Simulation summary

LDA gives Ti2Se3 (titanium selenide) (R-3c) (under biaxial strain of +1% in the (0001) plane) (remark: without LO-TO splitting) a top optical phonon of 314 cm⁻¹.

LDA predicts that Sc2PBi (P63/mmc) (at 1.5 GPa) has a density of states within about 0.2 eV of the Fermi level of 0.542 states/eV per atom.

DSH predicts that half-Heusler ZrRuTe (+1.6% uniaxial strain parallel to [111]) has a theoretical band gap of 1.4 eV.

PET-MAD-S 1.6 (machine-learned potential) gives BaSrNF (R3m) a shear modulus (Hill average) of 19.61 GPa, a Young's modulus (Hill average) of 52.16 GPa, an elastic constant C11 of 99.49 GPa, an elastic constant C12 of 40.69 GPa, an elastic constant C13 of 20.82 GPa and an elastic constant C33 of 97.73 GPa.

r²SCAN gives indium phosphide (+2.4% uniaxial strain parallel to [110]) a density of 4.651 g/cm³, a mean distance to the nearest neighbour of 2.559 Å, a shortest distance from In to its first shell of neighbours of 2.559 Å, a longest distance from In to its first shell of neighbours of 2.575 Å and a mean transverse strain of -0.665 %. When unstrained InP (zincblende, F-43m) is measured, the density is 4810 kg/m³ (298 K).

PBEsol predicts that the Ir-Pt compound IrPt3 (Pmmm) has an electron-phonon coupling constant λ of 0.534 and an electrons' mean free path at 300 K of 4.156 nm.

HSE06 predicts that Mg4ZnSe5 (magnesium zinc selenide) (I4/m) has an energy of formation of -1.2 eV per atom.

HSE06 gives Ce2N2Te (P-3m1) an energy of formation of -1.7 eV per atom.